corundum (Al$_2$O$_3$), (Si$_{\mathrm{Al}}$ + Cl$_{\mathrm{O}}$) complex, charge -1, spin 1/2, about C1 symmetry, nucleus: Si with 3 O at 1.84 to 2.03 Å, part of the defect and with the most spin
functional: DD-PBE0 on HSE06 geometries
net spin on the atom (in its Voronoi cell): 0.553 electrons

added oxygen atom in amorphous Ti$_{35}$Si$_{22}$N$_{43}$, mean over cells, most stable site half filled in equilibrium with ideal triplet O2 gas
functional: RPBE on rescaled r2SCAN geometries
remark: not checked against measurements; a most stable site has a host atom moved to another place, and a lower one may have been missed; a site's energy may be too low, if the glass itself settled; a cell of the glass isn't fully settled; a learned potential made the glass
log10 of the gas pressure in bar (25 °C): -118.0
log10 of the gas pressure in bar (100 °C): -92.4
log10 of the gas pressure in bar (400 °C): -47.0

Ge(111), with one H on each top Ge atom, etch step (*Ge)SiF3 + H2O(g) → *GeH + SiF3(OH)(g) (H2O breaking the last Si-Ge back bond), 1.25 nm² cell
functional: r2SCAN+rVV10
remark: its k-points omit Γ, so the gap may be too wide
lowest unoccupied level of the slab (after the step, with any gaseous product gone, relative to vacuum): -3.20 eV

a Ge vacancy near the interface of Al2O3 on Ge(001), 7.6 Å into the Ge from interface 1, the upper (001) face of Ge against Al2O3, at a site bonded to 4 Ge
functional: TASK
remark: one site in one model; one charge is only metastable; includes a wider rearrangement of the stack; a nearby site is lower; a lower state of another sort isn't counted; not converged with the cell's size; the same calculation in HSE06 missed its lab check
transition level above valence band of Ge (-3/-4): 0.91 eV